Calculated properties

Task: estimate the PBEsol on r2SCAN geometries result for Cu in solid solution in Mo$_3$Al [Pm$\bar{3}$n] (rich limits from the elemental reference phases or the onset of spontaneous vacancy formation, neglecting secondary compound phases) (remark: the same calculation in r2SCAN missed its lab check; this route is in doubt).
Answer: activation energy for Mo-vacancy-mediated diffusion at equilibrium under Mo-rich conditions, referenced to the most stable site 7.16 eV and activation energy for Mo-vacancy-mediated diffusion at equilibrium under Al-rich conditions, referenced to the most stable site 5.57 eV

Task: estimate the PBEsol on r2SCAN geometries result for La in solid solution in Mo$_2$C [Pbcn] (rich limits from the elemental reference phases or the onset of spontaneous vacancy formation, neglecting secondary compound phases) (remark: the same calculation in r2SCAN missed its lab check).
Answer: activation energy for Mo-vacancy-mediated diffusion at equilibrium under Mo-rich conditions, referenced to the most stable site 4.89 eV and activation energy for Mo-vacancy-mediated diffusion at equilibrium under C-rich conditions, referenced to the most stable site 4.59 eV

Q: What does RPBE on r2SCAN geometries give for Nb in solid solution in MoP [P$\bar{6}$m2] (rich limits from the elemental reference phases or the onset of spontaneous vacancy formation, neglecting secondary compound phases) (remark: the same calculation in r2SCAN missed its lab check; this route is in doubt)?
A: The activation energy for Mo-vacancy-mediated diffusion at equilibrium under Mo-rich conditions, referenced to the most stable site is 5.96 eV and the activation energy for Mo-vacancy-mediated diffusion at equilibrium under P-rich conditions, referenced to the most stable site is 4.71 eV.

Q: What does optB86b-vdW on r2SCAN geometries give for Cu in solid solution in Mo$_3$Si [Pm$\bar{3}$n] (rich limits from the elemental reference phases or the onset of spontaneous vacancy formation, neglecting secondary compound phases) (remark: the same calculation in r2SCAN missed its lab check; this route is in doubt)?
A: The activation energy for Mo-vacancy-mediated diffusion at equilibrium under Mo-rich conditions, referenced to the most stable site is 5.47 eV and the activation energy for Mo-vacancy-mediated diffusion at equilibrium under Si-rich conditions, referenced to the most stable site is 3.43 eV.

Task: estimate the DFT-r2SCAN result for Y in solid solution in MoSi$_2$ [I4/mmm] (rich limits from the elemental reference phases or the onset of spontaneous vacancy formation, neglecting secondary compound phases) (remark: this method missed its lab check; may not be converged with the cell's size; this route is in doubt).
Answer: activation energy for Mo-vacancy-mediated diffusion at equilibrium under Mo-rich conditions, referenced to the most stable site 10.51 eV and activation energy for Mo-vacancy-mediated diffusion at equilibrium under Si-rich conditions, referenced to the most stable site 7.65 eV